Simulation summary

| Compound | Symmetry | Functional | Result |
|---|---|---|---|
| C14H10O2N4 | No. 2 | r²SCAN+rVV10 | electron density of states mass 3.8 m_e; effective density of conduction states at 300 K 1.8e+20 per cm³; distance to the next conduction band 0.45 eV; hole mass 5.1 m_e; hole density of states mass 7.2 m_e; effective density of valence states at 300 K 4.9e+20 per cm³ |
| Pd8Si2Bi | No. 12 | DFT (r2SCAN) | colour CIELAB (L*) 79; colour CIELAB (a*) 0.00; colour CIELAB (b*) 3; colour CIELAB (C*) 3 |
| Ba2Ge | No. 225 | DFT (r2SCAN) | electron density of states mass 2.1 m_e; effective density of conduction states at 300 K 7.8e+19 per cm³; distance to the next conduction band 1.10 eV; hole mass 0.84 m_e; hole density of states mass 2.5 m_e; effective density of valence states at 300 K 1e+20 per cm³ |
| Y2Ni3Ru | R-3m | DFT (r2SCAN) | absorption of a small sphere in water (400 to 700 nm) 14 μm²/μm³; absorption of a small sphere in water (700 to 1350 nm) 4.0 μm²/μm³ |
| Y2Nb4Ga3C3 | No. 15 | DFT (r2SCAN) | energy of formation -0.68 eV per atom |
| CaAu6Zn6 | No. 71 | DFT (r2SCAN) | interband ε2 (3 eV) 6.4; interband ε2 (5 eV) 5.3 |
| Ag3Al7 | No. 2 | DFT (r2SCAN) | volume 16.3 Å³ per atom |
| AgRuCl4 | No. 2 | r²SCAN+rVV10 | energy above hull 24 meV/atom; cohesive energy 3.27 eV/atom; density 4.35 g/cm³ |